DFT results

Within DFT-HSE06, Hf2Pb in I4/mcm, No. 140 is found to have a calculated band gap Eg of 0.00 eV.